Calculations on Ti(NEtMe)4 adsorbed on α-cristobalite SiO2(101) with 4.9 single silanols per nm² (coverage 0.61 per nm², intact) with r2SCAN+rVV10 (remark: this method missed its lab check; at best metastable, as a reacted form is lower in r2SCAN+rVV10) yield an adsorption energy (negative if bound) of -1.26 eV.